DFT results

Task: estimate the r2SCAN+rVV10 result for LaSnOTe2 (P4/nmm).
Answer: unscreened free-carrier plasma energy ħω_p 3.67 eV, minimum Drude plasma frequency over polarization directions 0.17 eV, position of the lowest plasmon resonance 14.36 eV, solar absorptivity of the opaque material 62 %, T_vis of a 10 nm film 42 % and spectral width of the indefinite-permittivity range 0.65 eV

Task: estimate the r²SCAN result for YAu4Zn2 (I4/mmm, #139).
Answer: unscreened free-carrier plasma energy ħω_p 5.76 eV, position of the lowest plasmon resonance 11.02 eV, negative of the ratio of the real to the imaginary part of the permittivity at 633 nm 0.45, solar absorptivity of the opaque material 34 %, T_vis of a 10 nm film 27 % and spectral width of the indefinite-permittivity range 0.00 eV